Calculations on cubic In4FeMnO8 (space group F-43m, no. 216) (biaxial ε∥ = +2%, (001) plane) with DFT-PBEsol (remark: not the ground state) yield a volume of 13.2 Å³ per atom.